First-principles data

Calculations on dissolved Ag in CoSi2 (space group Fm-3m) (rich limits set by the pure elements or spontaneous vacancies, ignoring other compounds) with RPBE on r²SCAN geometries (remark: not checked against measurements; this route is in doubt) yield an activation energy for interstitial diffusion at equilibrium under Co-rich conditions, referenced to the most stable site of 3.01 eV and an activation energy for interstitial diffusion at equilibrium under Si-rich conditions, referenced to the most stable site of 3.28 eV.

Calculations on the reaction IrF5* → IrF4* + F* on Si-terminated IrSi(011) (axes b < a < c) with rev-vdW-DF2 (remark: this method puts whole depositions too far uphill) yield a reaction energy with each species adsorbed separately of -1.96 eV.

Calculations on a Si dangling bond (backed by three Si, a model of the Pb1 centre) near the interface of SiO2 layer on Si(001) (0.7 angstroms inside the silicon from interface 2) with HSE (remark: one site in one model; this method missed its lab check) yield an isotropic hyperfine coupling constant A_iso of the 29Si nucleus with the most spin density, charge state 0 of -285.4 MHz.

With RPBE on rescaled rev-vdW-DF2 geometries, we obtain for S in place of one Co atom 3.0 Å below the Co/Si-terminated CoSi(100) surface (S relaxes off the site) (remark: the same calculation in rev-vdW-DF2 missed its lab check on pure metals; the clean slab may be magnetic) an E_sub (S vs. H2S(g) − H2(g), Co vs. FM solid Co) of 3.89 eV.

Calculations on a B interstitial (B_i) in Ti2AlC (space group #194) (most favorable B site, 3-fold coordinated by Al, μ_B = μ(α-rhombohedral B)) with RPBE on rescaled r²SCAN geometries (remark: not checked against measurements) yield a solution energy E_sol excluding zero-point energy of 0.39 eV.

Calculations on the gas-phase reaction InCl2(NEtMe) → InHCl2 + MeN=CHMe with r²SCAN-D4//PBE0-D3(BJ) (remark: not checked against measurements) yield a ΔH‡ (298 K), one step of 133.8 kJ/mol.

With DD-RSH-CAM, we obtain for a C-for-Zr substitution (C_Zr) in ordered Hf0.5Zr0.5O2 (space group #65) a dNN(C–O) at q = +4 of 1.28 Å, a displacement of C from the lattice site in charge state +4 of 1.24 Å, a dNN(C–O) at q = +1 of 1.28 Å, a displacement of C from the lattice site in charge state +1 of 1.25 Å, a dNN(C–O) at q = 0 of 1.28 Å and a displacement of C from the lattice site in charge state 0 of 1.25 Å.

With ωB97M-V/SMD//B3LYP-D4, we obtain for the oxidation by the HO2⁻ anion in water of the Si-Ge bond in a Si(OSiH3)(GeH3)2-GeH3 cluster representing SiGe with a native oxide layer (stepwise oxidative pathway, 1 M etchant, 3 added explicit waters) (remark: this method missed its lab check) a reactant-complex free energy at 25 °C, referenced to the free reactants of 24.5 kJ/mol, a ΔGIM relative to the sum of the isolated reactants (adduct intermediate, T = 25 °C) of -3.3 kJ/mol, a Gibbs free energy of TS2 (Ge–O bond formation, Si–Ge and O–O bond cleavage, H transfer) relative to the separated reactants at 25 °C of 18.3 kJ/mol and a ΔG of the product complex vs. separated reactants (25 °C) of -447.8 kJ/mol.

With RPBE//rev-vdW-DF2, we obtain for the reaction SiH2I2* → SiHI2* + H* on Si-terminated MnP-type RhSi(011) (axes b < a < c) (remark: it probably has a faster way to split; the saddle is mainly another motion than the bond's breaking; the reactant is unbound in this method, so this means little; the top lies below the separated reactants or products) a forward activation barrier from the adsorbed reactant of -0.05 eV.

Calculations on a vacancy on the Ga sublattice (V_Ga) in CuAu-type In0.5Ga0.5As (In and Ga in alternate (001) planes (the real alloy is mostly random), charge -3, atom: In with 4 As at 2.59 to 2.66 Å, 4.1 Å from the defect) with r²SCAN ΔSCF (remark: such values missed their lab check, which had only other elements; one k-point can split like atoms by about 0.3 eV) yield an In 3d core-level shift (CLS) referenced to the ideal bulk crystal of -0.74 eV, an In 3d initial-state CLS vs. defect-free bulk of -0.73 eV and a final-state relaxation contribution to the In 3d BE shift from the perfect-lattice value of -0.01 eV.

With r²SCAN+rVV10, we obtain for one Cu atom on free-standing pristine monolayer 1H-WSe2, at 4% biaxial tension (where the atom settles on the sheet) a Bader charge of Cu of 0.44 e, a minimum Cu–Se distance of 2.33 Å and a minimum Cu–W distance of 2.65 Å.

With r²SCAN + Boltzmann transport, we obtain for C49 TiSi2 (space group #63) (remark: this method missed its lab check) a phonon-limited electrical resistivity along a at 295 K of 13.8 micro-ohm cm, a ρb(295 K), phonon-limited of 36.8 micro-ohm cm, a c-axis phonon-limited resistivity at 295 K of 13.0 micro-ohm cm and an average electrical resistivity over crystal directions at 295 K, phonon scattering only of 17.0 micro-ohm cm.

With PBEsol on r²SCAN+rVV10 geometries, we obtain for a freestanding ZrO2 membrane with (111) faces and 5 cation layers, derived from the monoclinic P21/c polymorph (6 H2O adsorbed on each surface per 49 Å² cell) (remark: not checked against measurements) a relative energy (references: bulk monoclinic P21/c and free H2O, 0 K) of -228.1 meV per cation.

With PBEsol on rescaled r²SCAN geometries, we obtain for a free-standing 1.71 nm thick (0001) film of Ru (space group P63/mmc) (8 atomic layers, with 7.9 H atoms/nm² adsorbed in an ordered layer on the top face, 300 K, current along [11-20]) (remark: not checked against measurements) a conductance per unit width in the ballistic limit of 30.9 G₀/nm, a ballistic electrical conductance divided by cross-section area of 1.41 ×10¹⁵ S/m², a ballistic conductance per unit area normalised by its bulk value of 0.959, a (σ/τ)/(σ/τ)_bulk at equal constant τ of 0.763 and a ballistic conductance normalised by that of the bare film for the same transport direction of 0.914.

With LAK on r²SCAN geometries, we obtain for P63mc ZnO containing 2.6×10²¹ cm⁻³ of La_Zn substitutional defects (6.25% of Zn sites) (non-SOC calculation, ordered array of neutral impurities, host at its undoped r2SCAN lattice constants) (remark: not checked against measurements) a number of free electrons per dopant atom of 1.

With a collision-limit estimate on ωB97M(2)//PBE0-D3(BJ) with Lindemann falloff, we obtain for the gas-phase reaction NiCl2 → NiCl + Cl (remark: not checked against measurements) a log10 of the upper limit to the rate constant in s⁻¹ at 300 °C in 100 Pa of N2 of -20.5.

With PBE0-D3(BJ), we obtain for the gas-phase reaction Al(SiMe3)3 → Al(SiMe3)2 + SiMe3 (remark: not checked against measurements) a bond strength as the dissociation enthalpy at T = 298 K of 264.0 kJ/mol and a ΔS_rxn at 298 K and 1 bar of 174 J/(mol K).

Calculations on nitrogen substituted on the oxygen site at the 180° domain wall on (010) in ferroelectric Pca2_1 Hf0.5Zr0.5O2 (with the tetragonal pattern reversed and the polar layers in register, which is locally Pbca, cations ordered in planes that alternate along c, at +1% biaxial strain across the polar axis, charge -1, defect at (0.25, 0.25, 0.25) of the non-polar parent's cell, 4-fold O site, one defect per 53 Å² of wall, wall moving with oxygen crossing the cation plane) with PBEsol on r²SCAN+rVV10 geometries (remark: not checked against measurements) yield an energy barrier for moving the defect-free domain wall over the same wall area of 0.762 eV.

Calculations on an inhibitor layer of acetic acid (bound by AcOH + OH* → C2H3O2* + H2O) on native oxide of Co metal (wurtzite CoO(0001) model, 5.7 bridging OH groups per nm²) (1.40 nm² supercell) with optB88-vdW//r²SCAN+rVV10 (remark: r2SCAN+rVV10 missed its lab check on layers' densities and losses; this method nearly closes the oxide's gap) yield a differential reaction energy per molecule between coverages of 0 and 0.7 nm⁻² of -0.92 eV, a differential reaction energy per molecule between coverages of 0.7 and 1.4 nm⁻² of -0.97 eV, a differential reaction energy per molecule between coverages of 1.4 and 2.1 nm⁻² of -0.94 eV, a differential reaction energy per molecule between coverages of 2.1 and 2.8 nm⁻² of -1.09 eV, a differential reaction energy per molecule between coverages of 2.8 and 3.6 nm⁻² of -1.01 eV and a differential reaction energy per molecule between coverages of 3.6 and 4.3 nm⁻² of -1.06 eV.

With r²SCAN, we obtain for an Ag interstitial (Ag_i) in wurtzite GaN (space group #186) (N↑ − N↓ equivalent to 1 μB at q = +2 and 0 μB at q = +1) (remark: one charge would lose its carrier to a band; this method missed its lab check) a double donor level (+2/+1) above Ev of -0.14 eV and a double donor level (+2/+1) below Ec of 2.50 eV.

With optB88-vdW//r²SCAN+rVV10, we obtain for the reaction [C5H7O2]* + Ru(cymene)(chd) → [C5H7O2]Ru(cymene)* + chd (Ru(cymene)(chd) = (1,3-cyclohexadiene)(p-cymene)ruthenium) at a full inhibitor layer of acetylacetone (enol) (bound by Hacac + NH2* → C5H7O2* + NH3; 3.4 per nm²) on a-Si3N4 with an areal density of 4.3 per nm² for NH2 and 4.3 per nm² for NH (1.16 nm² supercell) (remark: not checked against measurements; its edge-sharing tetrahedra may be unusually reactive; one patch of a glass that a learned potential made; the slab has a lower form) an overall energy change of reaction from isolated reactants to isolated products of 1.93 eV.

With DLPNO-CCSD(T)/CBS//B3LYP-D4 plus ωB97M-V/SMD solvation, we obtain for Si-O hydrolysis aided by F⁻ (aqueous, SiO2 modeled as the cluster Si(OH)3-OSiH3) (3 extra explicit H2O, [etchant] = 1 M, associative pathway) (remark: this method missed its lab check) a reactant-complex free energy at 25 °C, referenced to the free reactants of 12.7 kJ/mol, an activation free energy ΔG‡ from the isolated reactants to TS1 at 25 °C (H transfer with formation of the Si-O bond) of 75.8 kJ/mol, a ΔGIM relative to the sum of the isolated reactants (adduct intermediate, T = 25 °C) of 55.6 kJ/mol, a Gibbs free energy ΔG at 25 °C of the second transition state, in which the Si–O bond breaks and H is transferred, referenced to infinitely separated reactants of 76.2 kJ/mol and a ΔG of the product complex vs. separated reactants (25 °C) of 23.8 kJ/mol.

With ωB97M-V//r²SCAN+rVV10, we obtain for SiH2 on clean α-Al2O3(0001) (coverage 0.73 per nm², reacted: split into Si (on O) and 2 × H (on Al), 2 Si-H bonds opened) (remark: not checked against measurements; other products may be lower) a reactive adsorption energy E_ads vs. gas-phase adsorbate (more negative = stronger binding) of -3.55 eV.

With r²SCAN-D4//ωB97X-D3(BJ), we obtain for gaseous Rh(NH2) (name: amidorhodium) (remark: the singlet is spin-contaminated, so the true gap is probably about twice this) a ΔE(triplet → singlet) excluding zero-point energy of 0.23 eV.